First-principles data

formula  case  theory  remark  result
amorphous Ga-Zn oxide (Ga:Zn = 5:1)  Ga atom (bonded to 4 O; 3.20 Å from the defect) at an O vacancy holding two H (charge 0; as two H on metals; the missing O was bonded to 2 Ga and 2 Zn; nearest metals Zn at 1.8 Å, Ga at 2.0 Å, Ga at 2.1 Å, Zn at 2.3 Å and Ga at 3.3 Å)  HSE06 on r2SCAN geometries  such values missed their lab check; a learned potential made the glass  quadrupole coupling C_Q of ⁷¹Ga 14.6 MHz
amorphous Ga-Zn oxide (Ga:Zn = 1:1)  Ga atom (bonded to 4 O at 1.81 to 1.92 Å), defect-free, quenched sample 1  DFT (r2SCAN)  such values missed their lab check; a learned potential made the glass  quadrupole coupling C_Q of ⁷¹Ga -19.9 MHz; field-gradient asymmetry η 0.38
low-density a-InGaZnO4 model with ρ = 4.75 g·cm⁻³  Ga atom (bonded to 4 O; 3.41 Å from the defect) at an O vacancy (charge +2; the missing O was bonded to 1 In, 1 Ga and 1 Zn; nearest metals In at 2.4 Å, Zn at 2.5 Å, Ga at 3.0 Å, Ga at 3.4 Å and Zn at 3.8 Å)  DFT (r2SCAN)  such values missed their lab check; a learned potential made the glass; includes a lasting rearrangement of the glass  quadrupole coupling C_Q of ⁷¹Ga 27.9 MHz; field-gradient asymmetry η 0.34
amorphous In-Ga-Zn oxide (In:Ga:Zn = 5:1:3)  Ga atom (bonded to 4 O; 3.69 Å from the defect) at interstitial H (charge +1; as a hydroxyl; nearest metals In at 2.6 Å, Zn at 2.6 Å, In at 2.6 Å, In at 2.6 Å and In at 2.7 Å)  HSE06 on r2SCAN geometries  such values missed their lab check; a learned potential made the glass  quadrupole coupling C_Q of ⁷¹Ga -15.6 MHz
amorphous In-Ga-Zn oxide (In:Ga:Zn = 1:1:2)  Ga atom (bonded to 4 O; 3.60 Å from the defect) at an O vacancy holding one H (charge +1; as H on metal; the missing O was bonded to 1 In and 3 Zn; nearest metals Zn at 1.8 Å, In at 2.1 Å, Zn at 2.3 Å, Zn at 2.5 Å and Zn at 3.6 Å)  LAK on r2SCAN geometries  such values missed their lab check; a learned potential made the glass; the sign means little, as η is near 1  quadrupole coupling C_Q of ⁷¹Ga 17.4 MHz
amorphous In-Ga oxide (In:Ga = 2:1)  Ga atom (neighbours O at 1.89, 1.91, 2.02, 2.03, 2.10 and 2.23 Å; nearest metal Ga at 2.99 Å; 2.65 Å from the defect) at interstitial H (charge +1; as a hydroxyl; nearest metals Ga at 2.5 Å, Ga at 2.6 Å, Ga at 2.6 Å, In at 2.8 Å and In at 2.9 Å)  DFT (r2SCAN)  such values missed their lab check; a learned potential made the glass  quadrupole coupling C_Q of ⁷¹Ga -25.2 MHz; field-gradient asymmetry η 0.77
amorphous In-Ga oxide (In:Ga = 1:1)  Ga atom (bonded to 4 O; to 5 O without the defect; 2.35 Å from the defect) at interstitial H (charge +1; as a hydroxyl; nearest metals Ga at 2.3 Å, Ga at 2.3 Å, Ga at 2.5 Å, Ga at 2.9 Å and In at 3.2 Å)  LAK on r2SCAN geometries  such values missed their lab check; a learned potential made the glass  quadrupole coupling C_Q of ⁷¹Ga -13.6 MHz
non-crystalline In-Ga oxide of metal composition In:Ga = 3:1  Ga atom (bonded to 4 O at 1.82 to 1.85 Å), defect-free, quenched sample 4  r2SCAN with semicore states  such values missed their lab check; a learned potential made the glass  quadrupole coupling C_Q of ⁷¹Ga 9.3 MHz
amorphous In-Ga-Zn oxide (In:Ga:Zn = 2:1:1)  Ga atom (bonded to 4 O; 3.74 Å from the defect) at an O vacancy (charge 0; the missing O was bonded to 2 In and 2 Zn; nearest metals Zn at 1.6 Å, Zn at 1.9 Å, In at 2.1 Å, In at 2.5 Å and Ga at 3.4 Å)  LAK on r2SCAN geometries  such values missed their lab check; a learned potential made the glass  quadrupole coupling C_Q of ⁷¹Ga 18.6 MHz
amorphous Ga2O3  Ga atom (bonded to 4 O; 2.25 Å from the defect) at interstitial H (charge -1; as H on metal; nearest metals Ga at 1.5 Å, Ga at 2.3 Å, Ga at 3.0 Å, Ga at 3.4 Å and Ga at 3.5 Å)  LAK on r2SCAN geometries  such values missed their lab check; a learned potential made the glass; usually not the lowest form at this charge; includes a lasting rearrangement of the glass  quadrupole coupling C_Q of ⁷¹Ga 17.2 MHz
amorphous InGaZnO_x (In/Ga/Zn molar ratio 1/4/1)  Ga atom (bonded to 4 O at 1.82 to 1.95 Å), defect-free, quenched sample 1  HSE06 on r2SCAN geometries  such values missed their lab check; a learned potential made the glass  quadrupole coupling C_Q of ⁷¹Ga 14.9 MHz
non-crystalline In-Ga oxide of metal composition In:Ga = 1:5  Ga atom (bonded to 6 O at 1.92 to 2.06 Å), defect-free, quenched sample 2  r2SCAN with semicore states  such values missed their lab check; a learned potential made the glass  quadrupole coupling C_Q of ⁷¹Ga 11.5 MHz
amorphous In-Ga-Zn oxide (In:Ga:Zn = 3:1:2)  Ga atom (bonded to 5 O; 3.15 Å from the defect) at an O vacancy (charge +2; the missing O was bonded to 2 In and 1 Ga; nearest metals Ga at 2.4 Å, In at 2.6 Å, Ga at 3.2 Å, In at 3.3 Å and Zn at 3.4 Å)  DFT (r2SCAN)  such values missed their lab check; a learned potential made the glass  quadrupole coupling C_Q of ⁷¹Ga 20.6 MHz; field-gradient asymmetry η 0.84
amorphous In-Ga-Zn oxide (In:Ga:Zn = 1:2:1)  Ga atom (bonded to 5 O; to 4 O without the defect; 1.94 Å from the defect) at an O vacancy (charge +2; the missing O was bonded to 1 In and 2 Ga; nearest metals In at 1.8 Å, Ga at 1.9 Å, Ga at 2.2 Å, Ga at 3.5 Å and Zn at 3.7 Å)  DFT (r2SCAN)  such values missed their lab check; a learned potential made the glass; includes a lasting rearrangement of the glass  quadrupole coupling C_Q of ⁷¹Ga 19.6 MHz; field-gradient asymmetry η 0.30
amorphous InGaZnO_x (In/Ga/Zn molar ratio 1/3/2)  Ga atom (bonded to 4 O at 1.77 to 1.89 Å), defect-free, quenched sample 5  LAK on r2SCAN geometries  such values missed their lab check; a learned potential made the glass  quadrupole coupling C_Q of ⁷¹Ga -20.2 MHz
amorphous InGaZnO_x (In/Ga/Zn molar ratio 2/3/1)  Ga atom (with a share of the trapped electrons; neighbours O at 1.89, 1.90 and 1.93 Å; nearest metal In at 2.60 Å; 2.55 Å from the defect) at interstitial H (charge -1; as a hydroxyl; nearest metals Ga at 2.5 Å, In at 2.5 Å, Ga at 2.6 Å, Ga at 3.0 Å and Ga at 3.0 Å)  HSE06 on r2SCAN geometries  such values missed their lab check; a learned potential made the glass; it may ionize in a larger cell; metals trap two of the electrons, and in HSE06 such forms are almost never as stable as charge +1  quadrupole coupling C_Q of ⁷¹Ga 28.4 MHz; field-gradient asymmetry η 0.13
amorphous InGaZnO_x (In/Ga/Zn molar ratio 1/3/6)  Ga atom (bonded to 4 O; 2.46 Å from the defect) at an O vacancy holding two H (charge +2; as one H on metal and a hydroxyl; the missing O was bonded to 1 Ga and 3 Zn; nearest metals Ga at 1.7 Å, Zn at 2.0 Å, Zn at 2.1 Å, Zn at 2.4 Å and Ga at 3.3 Å)  HSE06 on r2SCAN geometries  such values missed their lab check; a learned potential made the glass; includes a lasting rearrangement of the glass  quadrupole coupling C_Q of ⁷¹Ga 19.9 MHz
non-crystalline Ga-Zn oxide of metal composition Ga:Zn = 1:2  Ga atom (bonded to 4 O at 1.80 to 1.90 Å) (the higher in coupling of 2 such), defect-free, quenched sample 1  LAK on r2SCAN geometries  such values missed their lab check; a learned potential made the glass; the sign means little, as η is near 1  quadrupole coupling C_Q of ⁷¹Ga 15.9 MHz
amorphous In-Ga-Zn oxide (In:Ga:Zn = 1:1:4)  Ga atom (bonded to 4 O; 2.72 Å from the defect) at an O vacancy holding two H (charge 0; as two H on metals; the missing O was bonded to 1 In and 3 Zn; nearest metals Zn at 1.9 Å, Zn at 2.1 Å, Zn at 2.3 Å, In at 2.6 Å and Zn at 3.1 Å)  LAK on r2SCAN geometries  such values missed their lab check; a learned potential made the glass  quadrupole coupling C_Q of ⁷¹Ga 13.2 MHz
amorphous In-Ga-Zn oxide (In:Ga:Zn = 4:2:3)  Ga atom (bonded to 4 O; 3.01 Å from the defect) at interstitial H (charge +1; as a hydroxyl; nearest metals Zn at 2.3 Å, Zn at 2.4 Å, Zn at 2.4 Å, In at 2.5 Å and Ga at 3.0 Å)  HSE06 on r2SCAN geometries  such values missed their lab check; a learned potential made the glass  quadrupole coupling C_Q of ⁷¹Ga 18.8 MHz
amorphous InGaZnO_x (In/Ga/Zn molar ratio 2/2/1)  Ga atom (neighbours O at 1.82, 1.83, 1.85 and 1.96 Å; nearest metal Zn at 2.89 Å; 2.39 Å from the defect) at interstitial H (charge +1; as a hydroxyl; nearest metals Ga at 2.4 Å, Ga at 2.4 Å, In at 2.9 Å, In at 3.1 Å and Ga at 3.1 Å)  LAK on r2SCAN geometries  such values missed their lab check; a learned potential made the glass  quadrupole coupling C_Q of ⁷¹Ga 26.5 MHz; field-gradient asymmetry η 0.34
non-crystalline Ga-Zn oxide of metal composition Ga:Zn = 2:1  Ga atom (bonded to 4 O; 3.63 Å from the defect) at an O vacancy holding one H (charge -1; as H on metal; the missing O was bonded to 2 Ga and 1 Zn; nearest metals Ga at 1.4 Å, Zn at 1.5 Å, Ga at 2.1 Å, Zn at 3.1 Å and Ga at 3.3 Å)  DFT (r2SCAN)  such values missed their lab check; a learned potential made the glass; metals trap two of the electrons, and in HSE06 such forms are almost never as stable as charge +1; the sign means little, as η is near 1  quadrupole coupling C_Q of ⁷¹Ga 18.8 MHz; field-gradient asymmetry η 0.94